cubic LaPd3B [Pm-3m] / HSE06 / electronic DOS in a window of about ±0.2 eV centered on the Fermi energy: 0.650 states/eV per atom
rhombohedral MgMn2PbO6 [R3] / MVS / electronic DOS in a window of about ±0.2 eV centered on the Fermi energy: 0.279 states/eV per atom / DOS spin polarization near E_F: 24.65 % / maximum local spin moment: 3.483 Bohr magnetons
Sc2PtCu2 [I4/mmm] / vdW-DF-cx / electronic DOS in a window of about ±0.2 eV centered on the Fermi energy: 0.389 states/eV per atom
Nb2Au [C2/m] / HISS / electronic DOS in a window of about ±0.2 eV centered on the Fermi energy: 0.638 states/eV per atom
trigonal MoW2Se3Te3 [P3m1] / LDA / electronic DOS in a window of about ±0.2 eV centered on the Fermi energy: 0.380 states/eV per atom
hexagonal WC [P-6m2], uniaxial strain ε = -1.5% along [11-20] / HSE12s / electronic DOS in a window of about ±0.2 eV centered on the Fermi energy: 0.089 states/eV per atom / total energy per atom referenced to zero strain: 5.315 meV per atom / σ (uniaxial, tension positive): -11.52 GPa
SrYMg4Ir2 [Amm2] / mBEEF / electronic DOS in a window of about ±0.2 eV centered on the Fermi energy: 0.537 states/eV per atom
cubic MoCo [Pm-3m] / r2SCAN+SOC (remark: not the ground state) / electronic DOS in a window of about ±0.2 eV centered on the Fermi energy: 0.781 states/eV per atom / maximum local spin moment: 1.793 Bohr magnetons / highest atom-resolved orbital moment m_L in absolute value: 0.064 Bohr magnetons
monoclinic NiAgGe2 [P21/m] / LDA / electronic DOS in a window of about ±0.2 eV centered on the Fermi energy: 0.370 states/eV per atom
monoclinic Ge2S2SeTe [Cm] / rev-vdW-DF2 / electronic DOS in a window of about ±0.2 eV centered on the Fermi energy: 0.393 states/eV per atom
orthorhombic MnFe2CoNi [Fmm2], uniaxial strain ε = +2% along [010] / PBEsol / electronic DOS in a window of about ±0.2 eV centered on the Fermi energy: 1.239 states/eV per atom / DOS spin polarization near E_F: -3.60 % / maximum local spin moment: 2.287 Bohr magnetons / total energy per atom referenced to zero strain: 1.975 meV per atom / σ (uniaxial, tension positive): 2.960 GPa
trigonal Zr3S3Se2Te [P3m1], +1.6% biaxial strain in (0001), no Poisson relaxation / GFN1-xTB (tight binding) / electronic DOS in a window of about ±0.2 eV centered on the Fermi energy: 0.547 states/eV per atom
trigonal CdLaAu2Zn2 [P-3m1] / HSE06 / electronic DOS in a window of about ±0.2 eV centered on the Fermi energy: 0.437 states/eV per atom
Ta4Nb3W [P4/mmm] / vdW-DF / electronic DOS in a window of about ±0.2 eV centered on the Fermi energy: 1.265 states/eV per atom
monoclinic Pd6AuIn2 [C2/m] / r2SCAN / electronic DOS in a window of about ±0.2 eV centered on the Fermi energy: 0.397 states/eV per atom
orthorhombic PtPdSi [Amm2] / PBEsol / electronic DOS in a window of about ±0.2 eV centered on the Fermi energy: 0.209 states/eV per atom
KPtH3 [P63/mmc], on the lattice of KPdH3 / r2SCAN (remark: doubtful) / electronic DOS in a window of about ±0.2 eV centered on the Fermi energy: 0.083 states/eV per atom
V3Co [Pm-3n], -3% uniaxial strain along [001] / LDA / electronic DOS in a window of about ±0.2 eV centered on the Fermi energy: 0.826 states/eV per atom
rhombohedral Ta2W3 [R-3m], uniaxial strain ε = -4.5% along [0001] / PBEsol / electronic DOS in a window of about ±0.2 eV centered on the Fermi energy: 0.511 states/eV per atom / total energy per atom referenced to zero strain: 37.14 meV per atom / σ (uniaxial, tension positive): -17.01 GPa
BaMgGa4 [P6/mmm] / PBEsol / electronic DOS in a window of about ±0.2 eV centered on the Fermi energy: 0.486 states/eV per atom
orthorhombic Ag5Ni3 [Amm2] / r2SCAN / electronic DOS in a window of about ±0.2 eV centered on the Fermi energy: 0.593 states/eV per atom / DOS spin polarization near E_F: -44.54 % / maximum local spin moment: 0.614 Bohr magnetons
UPtGa [P-62m] / PBEsol / electronic DOS in a window of about ±0.2 eV centered on the Fermi energy: 1.690 states/eV per atom / DOS spin polarization near E_F: 71.85 % / Hill-averaged shear modulus G_H: 52.28 GPa / VRH Young's modulus: 140.4 GPa / elastic stiffness coefficient c11: 195.4 GPa / elastic stiffness coefficient c12: 95.17 GPa
InBi [P4/mmm] / HSE06 / electronic DOS in a window of about ±0.2 eV centered on the Fermi energy: 0.495 states/eV per atom
tetragonal BaNiGe3 [I4mm], constrained to the BaPtGe3 lattice / PBEsol / electronic DOS in a window of about ±0.2 eV centered on the Fermi energy: 0.411 states/eV per atom
monoclinic LaPtAl [C2/m], constrained to the LaNiAl lattice / AM05 / electronic DOS in a window of about ±0.2 eV centered on the Fermi energy: 0.477 states/eV per atom
rhombohedral Hf2ZrN2 [R3m], at 2.5 GPa / HSE06 / electronic DOS in a window of about ±0.2 eV centered on the Fermi energy: 0.215 states/eV per atom
cubic CdNbF6 [Fm-3m], constrained to the PbNbF6 lattice / PBEsol (remark: doubtful: two programs disagree under PBEsol) / electronic DOS in a window of about ±0.2 eV centered on the Fermi energy: 0.930 states/eV per atom
Rh4Fe [R-3m] / BEEF-vdW / electronic DOS in a window of about ±0.2 eV centered on the Fermi energy: 1.284 states/eV per atom / DOS spin polarization near E_F: -8.34 % / maximum local spin moment: 2.660 Bohr magnetons
trigonal ZrSnSe2Te2 [P-3m1], ε_biax = -3% in the (0001) plane / rev-vdW-DF2 / electronic DOS in a window of about ±0.2 eV centered on the Fermi energy: 0.563 states/eV per atom / total energy per atom referenced to zero strain: 15.42 meV per atom / ⟨σ_∥⟩ (tension positive): -1.930 GPa
tetragonal MnPd3Zn4 [P4/mmm], ε_biax = +1% in the (001) plane / r2SCAN / electronic DOS in a window of about ±0.2 eV centered on the Fermi energy: 0.409 states/eV per atom / DOS spin polarization near E_F: -20.13 % / maximum local spin moment: 3.548 Bohr magnetons
orthorhombic TaAlGe [Cmcm], constrained to the HfAlGe lattice / PBEsol / electronic DOS in a window of about ±0.2 eV centered on the Fermi energy: 0.322 states/eV per atom
cubic HfFe2Al [Fm-3m], uniaxial strain ε = +1% along [110] / PBEsol / electronic DOS in a window of about ±0.2 eV centered on the Fermi energy: 1.023 states/eV per atom / Fermi velocity averaged over the Fermi surface: 2.071 10⁵ m/s / DOS spin polarization near E_F: -71.89 % / maximum local spin moment: 0.515 Bohr magnetons / total energy per atom referenced to zero strain: 1.079 meV per atom / σ (uniaxial, tension positive): 2.602 GPa